First-principles data

Sn2ZrSe3S3, 2D slab by LDA (remark: doubtful: it includes the strain energy of another functional's geometry) -> alloy formation energy referenced to the corresponding ZrSn2S6 and ZrSn2Se6 sheets -6.361 meV atom⁻¹
(11-20)-oriented Ge5Si2C surface (P3m1, trigonal), 9.4 Å film by GGA-PBE -> ionization energy 4.48 eV
SiGe (Cm, monoclinic), neutral silicon-on-germanium antisite (site 4 of 6), 36-atom cell by HSE06 -> calculated largest energy gap near the Fermi level 1.109 eV, calculated energy of the lowest unoccupied state relative to the highest occupied state 1.109 eV [experimental value: Si0.5Ge0.5 (alloy, amorphous): optical gap 1.45 eV (film, hydrogenated a-Si,Ge:H, about 50 at.% Ge, glow discharge, Tauc plot)]
AlInSb2 (P3m1, trigonal), germanium on the aluminum site, under -1% of biaxial strain in the (0001) plane, 1 in 9 by GGA-PBEsol -> unit-cell parameter a 4.425 Å, c-axis length 7.407 Å, mean dopant-site bond length (CN = 4) 2.733 Å, ΔV_atom/V_atom 0.166 %
AlIn5P4As2 (Cm, monoclinic), germanium on the phosphorus site (site 2 of 3), 1 in 12 by PET-OMat-S (machine-learned potential) -> substitutional energy 1.28 eV
(100)-oriented Ni2Ti2GeSi surface (Pmn2_1, orthorhombic), 3.7 Å film by GGA-PBE -> mean distance to the closest neighbouring atom 2.383 Å, slab thickness between the outermost nuclei 2.448 Å, shortest nearest-neighbor distance 2.250 Å
(001)-oriented rutile-type ruthenium dioxide surface, 20.1 Å film by GGA-PBEsol -> surface energy 1.97 J m⁻²
IrTiO4 (Cmmm, orthorhombic), neutral iridium vacancy, 24-atom cell, from the pure elements by r²SCAN (remark: doubtful: it includes the strain energy of another functional's geometry) -> ΔE_f 4.07 eV
(11-20)-oriented Si2CGe surface (R3m, rhombohedral), 8.4 Å film by GGA-PBE (remark: doubtful) -> electronic density of states near the Fermi level (within about 0.2 eV) 0.293 states/eV per atom
(110)-oriented CuNi surface (P4/nmm, tetragonal), 5.3 Å film by MACE-MPA-0 (machine-learned potential) -> surface energy 1.90 J m⁻²
NbTiZrN3 (I4mm, tetragonal), vanadium on the titanium site, 1 in 5 by GGA-PBE (remark: doubtful: it includes the strain energy of another functional's geometry) -> substitutional energy 1.57 eV
CoNi3Si2 (P21/m) by GGA-PBE -> calculated E_gap 0.00 eV